DFT results

- Cu2Sn3 (P-3m1, No. 164): PBEsol V/N 21 Å³ per atom
- CsAlTe2 (I4/mcm, No. 140): SG4 lowest zone-centre optic mode frequency (negative when imaginary) 42.83 cm-1, direction-averaged optical dielectric constant 6.145, mean long-wavelength refractive index 2.479, birefringence (n_e − n_o) 0.269
- Ag5In (P-62m): r2SCAN+rVV10 V/N 18 Å³ per atom
- Fr2KYCl6 (Fm-3m, No. 225): r2SCAN lowest zone-centre optic mode frequency (negative when imaginary) -27.03 cm-1, direction-averaged optical dielectric constant 2.559, mean long-wavelength refractive index 1.600, birefringence (n_e − n_o) 0.000